formula	symmetry	case	theory	remark	result
In-Ga-Zn oxide (amorphous, 3:2:1 metal atomic ratio)	-	O atom (bonded to 2 In and 1 Ga; 3.96 Å from the defect) at interstitial H (charge -1; as H on metal; nearest metals In at 1.7 Å, Zn at 2.8 Å, In at 3.1 Å, Ga at 3.2 Å and Ga at 3.2 Å)	LAK on r2SCAN geometries	such values missed their lab check; a learned potential made the glass; usually not the lowest form at this charge	C_Q(¹⁷O) 3.87 MHz
GaInO4Zn	R3m, #160	Zr-for-In substitution, ordered approximant, 1e20 defects/cc, each with charge +1, excl. free-carrier scattering, directional avg.	HSE06 (partly with r2SCAN force constants) + T-matrix and Boltzmann transport	the same calculation in r2SCAN missed its lab check on dopants that give free carriers; the defect's scattering is probably a little low; the change in the bonds probably reaches beyond the atoms calculated; the real, disordered material conducts heat much less well	κ_lat(200 K) 39.8 W/mK; κ_lat(400 K) 16.8 W/mK; κ_lat(600 K) 10.6 W/mK
a-Si3N4 with an areal density of 4.3 per nm² for NH2 and 4.3 per nm² for NH	-	reaction NH2* + Si(nBu)(OH)3 → C4H11O3Si* + NH3 (Si(nBu)(OH)3 = butyltrihydroxysilane), 10 Pa gas pressure, 1.16 nm² cell	transition-state theory on HSE06-D3(BJ)//r2SCAN+rVV10	r2SCAN+rVV10 missed its lab check on sticking probabilities; its edge-sharing tetrahedra may be unusually reactive; one patch of a glass that a learned potential made; the slab has a lower form; with estimated vibrations	common logarithm of the net per-site reaction rate in s⁻¹ at 150 °C, competition from other reactions ignored -2.0; common logarithm of the net per-site reaction rate in s⁻¹ at 250 °C, competition from other reactions ignored -1.3; common logarithm of the net per-site reaction rate in s⁻¹ at 350 °C, competition from other reactions ignored -1.7; common logarithm of the net per-site reaction rate in s⁻¹ at 450 °C, competition from other reactions ignored -1.9
amorphous MoO3 with 4.1 OH per nm² (a model of molybdenum's native oxide)	-	reaction O-H* + SiMe3(NMe2) → O-SiMe3* + HNMe2 (SiMe3(NMe2) = (dimethylamino)trimethylsilane), 1.46 nm² cell	r2SCAN+rVV10	not checked against measurements; one patch of a glass that a learned potential made	ΔE_rxn (separated reactants → separated products) -1.07 eV
gas-phase dissociative ionization e⁻ + ZnMe → Zn + CH3⁺ + 2 e⁻	-	-	r2SCAN-D4//ωB97X-D3(BJ)	not checked against measurements	thermodynamic threshold energy at 0 K 10.85 eV
NZr	Fm-3m, #225	free-standing [111] NW (diameter 0.62 nm), modeled as a periodic Zr10N10 cell of 20 atoms	PBEsol on rescaled r2SCAN geometries	-	smearing-broadened DOS(EF) for an in-gap Fermi level 0.191 states/(eV atom)
4H-CSi	-	complex of a C monovacancy and a Ti-for-Si substitution, 4H polytype, charge -1, spin 1/2, on the hexagonal site of C and the quasi-cubic site of Si, about Cs symmetry, nucleus: Si with 3 C at 1.89 to 1.92 Å, 2.75 Å from the atom with the most spin, mean of 2 alike	r2SCAN on HSE06 geometries	the isotropic part lacks core polarization	Fermi-contact hyperfine coupling a for silicon-29 -171 MHz; axial component b of the ²⁹Si hyperfine tensor (A∥ = a + 2b) -20.0 MHz
the aqueous cleavage of the Si-H bond of SiH2(SiH3)-H (a cluster model of silicon) by HF2⁻	-	3 further explicit waters, etchant at 1 mol/L, associative path	r2SCAN-D4/SMD//B3LYP-D4	this method missed its lab check	complexation free energy at 25 °C (reactant complex minus separated reactants) 28.7 kJ/mol; ΔG‡(TS1) relative to separated reactants (Si–F formation + 2 H transfers, 25 °C) 62.1 kJ/mol; ΔG(separated reactants → intermediate adduct) at 25 °C 58.5 kJ/mol; free energy of the second transition state (Si–H bond breaking and hydrogen transfer) with respect to the isolated reactants at 25 °C 62.3 kJ/mol; relative Gibbs energy of the post-reaction complex (25 °C, separated reactants as zero) -50.8 kJ/mol
atomic S adsorbed on α-cristobalite SiO2(101) with 2.4 OSiMe3 and 2.4 OH per nm²	-	coverage of 0.61 × 10¹⁴ cm⁻²	ωB97M-V//r2SCAN+rVV10	not checked against measurements; distant slab atoms move, so it may depend on the cell's size; one of several forms of this termination; at best metastable, as a reacted form is lower in r2SCAN+rVV10	adsorbate binding energy Eb (more negative = stronger binding) -0.71 eV
H3PO4-promoted Si–N hydrolysis of the silicon nitride model cluster Si(NHSiH3)(OH)2-NHSiH3 in water	-	1 M etchant, 3 more waters treated explicitly, associative channel	r2SCAN-D4/SMD//B3LYP-D4	this method missed its lab check; in ωB97M-V/SMD it lies below a neighboring minimum, so is no barrier from that side	ΔG‡(TS2, H transfer) measured from the separated reactants at 25 °C 17.8 kJ/mol
CpH adsorbed on N-terminated ε-TaN(10-11)	-	-	detailed balance with unit sticking on RPBE//rev-vdW-DF2	the same calculation in rev-vdW-DF2 missed its lab check on binding energies	log10 of the desorption rate constant in s⁻¹ at 200 °C 5.9; log10 of the desorption rate constant in s⁻¹ at 300 °C 8.1; log10 of the desorption rate constant in s⁻¹ at 400 °C 9.6
MoSn2	P6222, #180	DFT-r2SCAN optimised crystal structure	r2SCAN + SOC + Boltzmann transport with a constant mean free path	the same calculation in r2SCAN missed its lab check; so anisotropic that a polycrystal's value can lie far from the mean	apparent carrier density 1/(e·abs(⟨RH⟩)) at 295 K 1.28 ×10²² cm⁻³; Hall mobility μH at 295 K per nanometer of mean free path 1.61 cm² V⁻¹ s⁻¹
gaseous MoHCl3⁺	-	doublet, cation of: trichlorohydridomolybdenum	ωB97X-D3(BJ)	-	min. Hirshfeld spin on one Cl atom 0.02; most positive spin population of an individual chlorine atom from Hirshfeld analysis 0.15
substitutional O on the B site (O_B) in freestanding monolayer h-BN	-	-	HSE06 hybrid DFT	the same atoms are lower as another defect; such sites, shapes and spins missed their lab check	μ_spin, net, at charge -1 0.0 Bohr magnetons; nearest-neighbour O–N distance in charge state -1 1.43 Å; Bader charge of the O atom in charge state -1 -0.37 e
reaction H2O* + O* → 2 OH* on Si-terminated tetragonal MoSi2(112) precovered with 14.5 O per nm²	-	simulation cell of 1.24 nm² in the surface plane	r2SCAN+rVV10//rev-vdW-DF2	the same calculation in rev-vdW-DF2 missed its lab check on clean surfaces' barriers; the surface itself rearranges; the layer has a lower arrangement that the search missed; the layer rearranges into a lower form than its reference; may include a further rebuilding of the surface	reaction barrier referenced to the separately adsorbed reactants 0.14 eV
the gas-phase dissociative ionization e⁻ + GeH2(vinyl) → GeH(vinyl) + H⁺ + 2 e⁻	-	-	PBE0-D3(BJ)//ωB97X-D3(BJ)	not checked against measurements	thermodynamic threshold energy at 0 K 15.97 eV